DFT results

Compound	Symmetry	System	Functional	Remark	Surface formation energy [J/m²]
TiRh	Cmcm	(001) surface, 8.5 Å film	HISS	doubtful: it includes the strain energy of another functional's geometry	2.44
orthorhombic Pd2Ge3(001)	Pnma, no. 62	9.5 Å slab	PET-OMAD-S (machine-learned potential)	-	1.16
Y2Ni3	Cmce	(110) surface, 8.8 Å film	LDA	doubtful: it includes the strain energy of another functional's geometry	1.81
tetragonal HfNiGe2(100)	P4/nmm, no. 129	9.5 Å slab	MACE-MPA-0 (machine-learned potential)	-	1.58